Calculated properties

Ba5Os3O15Cl (space group P63cm) by DFT-r2SCAN -> magnetic moment per atom 0.12 μB/atom
LaZn3 (space group R-3m) by DFT-r2SCAN -> volume-normalised absorption cross-section of a small spherical particle in water over 400–700 nm 15 μm²/μm³, volume-normalised absorption cross-section of a small spherical particle in water over 700–1350 nm 4.1 μm²/μm³
AgCeGe (space group P63mc) by DFT-r2SCAN -> B/G ratio 1.69, longitudinal speed of sound 4.14 km/s, transverse speed of sound 2.38 km/s, mean sound speed 2.64 km/s, Debye temperature 276 K, minimal lattice thermal conductivity (k_min) 0.61 W m-1 K-1
Ag2FeKO8V2 (space group P-3) by r2SCAN+U -> electric field gradient Vzz at Fe -0.69 ×10²¹ V/m², asymmetry parameter of the electric field gradient at Fe 0.05, electric field gradient Vzz at V -1.43 ×10²¹ V/m², asymmetry parameter of the electric field gradient at V 0.01, V quadrupolar coupling constant CQ (absolute value) 1.80 MHz, highest NQR transition frequency for V 0.386 MHz